Computed values

Hf8Ru3Zn [P4/mmm] / BEEF-vdW / D(E) averaged from about 0.4 eV below to about 0.4 eV above E_F: 0.868 states/eV per atom
orthorhombic Hg2Zn3S2Se3 [Imm2, #44] / B3LYP / calculated E_g (direct): 1.099 eV
orthorhombic OsNi4 [Immm, #71] / vdW-DF2 (remark: doubtful: the average over energy may be far from the value at the Fermi level itself, and can even change the other way) / D(E) averaged from about 0.2 eV below to about 0.2 eV above E_F: 1.429 states/eV per atom
rhombohedral NaBiSTe [R3m, #160] / DFT-PBEsol (remark: doubtful) / m_h* (harmonic average over directions): 0.624 m_0
rhombohedral LaPdCuZn [R3m, #160], under biaxial strain of -0.5% in the (0001) plane / r2SCAN+rVV10 / calculated E_gap: 0.00 eV
Ag3PO4 [P-43n] / sX-LDA / calculated E_g (direct): 1.998 eV / median energy of optical excitations: 10.17 eV
Cr7Ru [I4/mmm] / MACE-MPA-0 (machine-learned potential) / shear modulus (VRH average): 115.7 GPa / VRH Young's modulus: 292.9 GPa / elastic stiffness constant C11: 357.8 GPa / elastic stiffness constant C12: 146.2 GPa / elastic stiffness constant C13: 124.2 GPa / elastic stiffness constant C33: 373.3 GPa
tetragonal SmSeF [P4/nmm, #129], in the unit cell of SmSF / DFT-HSE06 / largest single-site spin moment (m_max): 4.943 Bohr magnetons
trigonal CoMn [P3m1, #156], under biaxial strain of +2.4% in the (10-10) plane / DFT (LDA) / total magnetic moment per atom: 0.65 μ_B/atom
L10 FeNi, under an applied pressure of 8 GPa / SevenNet-0 (machine-learned potential) / lowest optical phonon frequency at Γ (imaginary shown as negative): 193.1 cm⁻¹
monoclinic Cd4Cu2S5O [C2/m, #12], in the unit cell of Ca4Cu2S5O / DFT-PBEsol / nearest-neighbor distance averaged over all atoms: 2.308 angstrom / mean distance d_avg of the 7 nearest atoms from the Cd site: 2.813 angstrom
triclinic Sn4SiCGe4 [P1, #1], under biaxial strain of +0.5% in the (001) plane / DFT-r2SCAN / calculated E_gap: 0.00 eV
cubic LaCu3O4 [Pm-3n, #223] / HSEsol+SOC / D(E) averaged from about 0.4 eV below to about 0.4 eV above E_F: 0.303 states/eV per atom
tetragonal VRh2 [I4/mmm, #139], in the unit cell of CrRh2 / DFT-PBEsol / elastic stiffness constant C13: 254.6 GPa / elastic stiffness constant C33: 455.6 GPa / elastic stiffness constant C44: 163.3 GPa / polycrystalline Poisson's ratio ν (Hill average): 0.327 / isotropic aggregate V_P: 6.593 km/s / polycrystalline transverse sound velocity: 3.344 km/s
tetragonal barium manganese arsenide [I4/mmm, #139] / DFT-PBEsol / V/N: 20.9 Å³ per atom
orthorhombic Hf2NbSi2Ge [Cmmm, #65] / DFT-HSE06 / V/N: 17.2 Å³ per atom